Computed values

grain boundary diffusion of C in bcc Nb along the Σ3(111)[1-10] symmetric tilt boundary was studied in RPBE (remark: the same calculation in r2SCAN missed its lab check; a lower structure of the clean boundary exists), where its energy barrier for interstitial carbon migration parallel to [1-10] equals 1.27 eV and its energy barrier for interstitial carbon migration parallel to [11-2] equals 1.31 eV.